{"compound": "a-Si:H (10% H, H12Si108 cell)", "system": "reaction Si-H + HBr → Si-Br + H2 of one molecule with one Si-H bond, mean value for 2 representative bonds", "method": "r2SCAN+rVV10", "remark": "barely checked against measurements; a learned potential made the glass; some cells of the glass have a lower form; probably about 0.2 eV too low, to judge by coupled cluster on molecules; the molecule may have easier ways to react", "transition-state energy (relative to the free gas and the empty glass) [eV]": 1.25}
{"compound": "amorphous SiOCN (hydrogen content 11 at.%, cell composition Si40O40N18C10H14)", "system": "reaction Si-O + CH3OH → Si-OCH3 + H-O of one molecule with one Si-O bond, search over bonds of this kind, lowest result", "method": "r2SCAN+rVV10", "remark": "barely checked against measurements; the glass is a bond-switching model; probably about 0.2 eV too low, to judge by coupled cluster on molecules", "transition-state energy (relative to the free gas and the empty glass) [eV]": 0.00}
{"compound": "amorphous InGaZnO4", "system": "reaction In-O + H2 → In-H + H-O of one molecule with one In-O bond, mean over 3 typical bonds", "method": "r2SCAN+rVV10", "remark": "barely checked against measurements; a learned potential made the glass; probably about 0.2 eV too low, to judge by coupled cluster on molecules; the search is unsure in glasses with a metal; reducing the cations instead may be far more favourable", "transition-state energy (relative to the free gas and the empty glass) [eV]": 1.62}
{"compound": "Si(100)-(2×1):H with one H per dimer atom", "system": "etch step (*Si)2(*SiH)Si(NH2) + HCl(g) → (*Si)2SiCl(NH2) + *SiH2 (HCl breaking the Si-Si dimer bond), supercell cross-section 1.18 nm²", "method": "rev-vdW-DF2//r2SCAN+rVV10", "remark": "r2SCAN+rVV10 missed its lab check on barriers; a higher saddle may lie on the way", "transition-state energy (relative to the separated reactants) [eV]": 0.66, "reverse barrier [eV]": 1.61}
{"compound": "a-GeSe", "system": "reaction Ge-Se + HCl → Ge-Cl + H-Se of one molecule with one Ge-Se bond, for a representative 2.4 Å Ge–Se bond, attacked Ge coordinated by 2 Se and 2 Ge, leaving Se by 2 Ge, Ge–Se–Ge angle 96°", "method": "r2SCAN on r2SCAN+rVV10 geometries", "remark": "barely checked against measurements; a learned potential made the glass; other bonds change too; probably about 0.2 eV too low, to judge by coupled cluster on molecules; the highest of 2 saddles; the attacked bond doesn't fully break", "transition-state energy (relative to the free gas and the empty glass) [eV]": 1.51, "activation barrier (from the molecule's lowest state beside the bond) [eV]": 1.18}
{"compound": "low-cristobalite SiO2(101) with 4.9 single silanol groups per square nanometre", "system": "reaction O-GaEt2* + O3 → O-GaEt(CH2CH2-OOOH)* (oxidant's insertion; following O-H* + GaEt3 → O-GaEt2* + C2H6; the grafted Ga is bonded to one O and one OH of the surface), periodic surface cell, 1.63 nm²", "method": "r2SCAN+rVV10", "remark": "not checked against measurements; a higher saddle may lie on the way; a lower path may exist; one determinant describes ozone poorly", "transition-state energy (relative to the separated reactants) [eV]": -0.22, "reverse barrier [eV]": 2.01}
{"compound": "a-TiO2", "system": "reaction Ti-O + HCl → Ti-Cl + H-O of one molecule with one Ti-O bond, search over bonds of this kind, lowest result", "method": "r2SCAN+rVV10", "remark": "barely checked against measurements; a learned potential made the glass; probably about 0.2 eV too low, to judge by coupled cluster on molecules; the search is unsure in glasses with a metal; the molecule may have easier ways to react; the attacked bond doesn't fully break", "transition-state energy (relative to the free gas and the empty glass) [eV]": 0.30}
{"compound": "NH2/NH-terminated β-Si3N4(0001) (6.0 and 6.0 nm⁻², respectively)", "system": "reaction N-AlEt2* + NH3 + NH3 → N-AlEt(NH2)* + C2H6 + NH3 (co-reactant's ligand exchange; following N-H* + AlEt3 → N-AlEt2* + C2H6; the grafted Al is bonded to one N and two NH2 of the surface), slab area 1.50 nm² per cell", "method": "HSE06-D3(BJ)//r2SCAN+rVV10 with a ωB97M-V cluster correction", "remark": "r2SCAN+rVV10 missed its lab check on barriers", "transition-state energy (relative to the separated reactants) [eV]": 0.32, "reverse barrier (from the adsorbed products) [eV]": 1.38}